Crystal & Symmetry & Functional & Computed band gap [eV] \\
\hline
Li2B2O3F2 & Ccc2 & DFT-r2SCAN & 7.74 \\